{"formula": "gas-phase reaction GaMe3(AsH3) → GaMe3 + AsH3", "xc": "PBE0-D3(BJ)", "R(Ga-As_LG) in the reactant, LG = leaving group [Å]": 2.795, "Wiberg-Mayer bond order to the leaving group (total)": 0.39, "k_rel (relaxed force constant) of the bond undergoing dissociation [N/m]": 21, "net charge on the dissociating ligand in the undissociated reactant from Bader analysis [e]": 0.09, "De (frozen fragment geometries) [kJ mol⁻¹]": 38}